Computed values

aminated monoclinic HfO2(001), with 3.8 bridging NH2 and 3.8 bridging OH per nm², recoil ejection of O from the surface, kick along the outward normal to the O atom, which has 2 O-Hf bonds to the surface and lies 1.25 Å below the highest atom, 1.06 nm² cell at 0 K, one trajectory after a recoil of 11.03 eV
functional: r2SCAN molecular dynamics
rise of the O (at 55.24 fs): 3.56 Å
rise of the O (at 67.24 fs): 4.03 Å

initially bare Ru(10-10), then modified (added O: 2.2 per nm²), recoil ejection of O from the surface, kick along the outward normal to the O atom, which has 3 O-Ru bonds to the surface and is outermost, 0.92 nm² cell at 0 K, one trajectory after a recoil of 6.315 eV
functional: r2SCAN molecular dynamics
rise of the O (at 6.38 fs): 0.53 Å
rise of the O (at 14.24 fs): 1.06 Å
rise of the O (at 24.53 fs): 1.57 Å
rise of the O (at 37.46 fs): 2.06 Å
rise of the O (at 55.93 fs): 2.57 Å
rise of the O (at 76.79 fs): 3.02 Å